Task: estimate the BLYP+D3 result for Ba2Ag2Sn(010) in #15 (12.6 Å film).
Answer: vacuum work function 1.40 eV

Task: estimate the PBEsol result for Mo2IrNiGe2(001) in #115 (6.3 Å film).
Answer: vacuum work function 4.26 eV

Task: estimate the HSE06 result for Ti3GaC(110) in #12 (8.9 Å film).
Answer: vacuum work function 2.93 eV

Q: What does HSEsol give for the (10-10) surface of La2Zn6Ge3 in P-62m (19.7 Å film)?
A: The vacuum work function is 3.20 eV.

Task: estimate the r2SCAN result for LaRhNiSnSb(100) in #129 (4.4 Å film).
Answer: vacuum work function 3.95 eV

Task: estimate the HSE03 result for CaZrIr2(110) in #123 (6.8 Å film).
Answer: vacuum work function 3.79 eV

Task: estimate the HSEsol result for a (110) film of RuCo2Al (about 8 Å thick) (remark: doubtful).
Answer: vacuum work function 4.95 eV

Q: What does HSE06 give for Ta6W5Mo(010) in #71 (6.8 Å film)?
A: The vacuum work function is 4.96 eV.

Q: What does r2SCAN+rVV10 give for ZrNi2Sn(10-10) in #194 (3.7 Å film)?
A: The vacuum work function is 3.69 eV.

Task: estimate the SG4 result for ordered Zr0.5Ti0.5As(11-20) in #164 (9.2 Å film).
Answer: vacuum work function 3.94 eV

Task: estimate the r2SCAN result for V3B2(101) in #127 (9.2 Å film).
Answer: vacuum work function 3.85 eV

Task: estimate the PBEsol result for Zr2Rh2Ag(100) in #127 (11.2 Å film).
Answer: vacuum work function 3.84 eV

Task: estimate the r2SCAN+rVV10 result for diiron silicide(10-10) in #189 (22.2 Å film).
Answer: vacuum work function 4.74 eV

Task: estimate the PBEsol result for MnGe2(100) in #140 (11.7 Å film).
Answer: vacuum work function 4.83 eV

Q: What does PBEsol give for a thin (010)-oriented layer of TiCoNi2Al2 (about 12 Å thick (on the ordered crystal's own axes), with Ge for the outermost Al)?
A: The vacuum work function is 4.80 eV.

Q: What does PBEsol give for Bi3Sb2Te2(100) in #12 (14.4 Å film)?
A: The vacuum work function is 4.13 eV.

Task: estimate the r2SCAN result for Ta4Rh(110) in #87 (5.0 Å film).
Answer: vacuum work function 4.06 eV

Q: What does r2SCAN+rVV10 give for ZrNiSi(001) in #129 (12.7 Å film)?
A: The vacuum work function is 3.07 eV.

Task: estimate the PBEsol result for the (110) surface of Pt2Pd3Cu in P4/mmm (5.8 Å film).
Answer: vacuum work function 5.34 eV

Q: What does LDA give for VWGeSi3(110) in #99 (4.5 Å film)?
A: The vacuum work function is 4.68 eV.

Q: What does PBEsol give for Au2Bi3(0001) in #194 (6.7 Å film)?
A: The vacuum work function is 4.33 eV.

Q: What does r2SCAN+D3(BJ) give for the (001) surface of theta-CuGa2 in P4/mmm (5.8 Å film)?
A: The vacuum work function is 4.53 eV.

Task: estimate the PBEsol result for Fe4PdNi5(110) in #47 (6.1 Å film).
Answer: vacuum work function 5.05 eV

Q: What does r2SCAN give for RhPtGe2(010) in #31 (11.1 Å film)?
A: The vacuum work function is 4.80 eV.